[DFT (PBEsol)] HfZr4Ag (P4/mmm): electronic density of states near the Fermi level (within about 0.2 eV) = 1.065 states/eV per atom, isotropic shear modulus μ (Hill approximation) = 37.93 GPa, Young's modulus E in the Hill approximation = 101.5 GPa, C11 = 158.9 GPa, C12 = 52.87 GPa, C13 = 95.66 GPa
[vdW-DF-cx] InBSb2 (P-4m2), -1% uniaxial strain along [100]: electronic density of states near the Fermi level (within about 0.2 eV) = 0.113 states/eV per atom, ΔE vs. the undeformed cell = 0.565 meV atom⁻¹, uniaxial stress (tension positive) = -0.625 GPa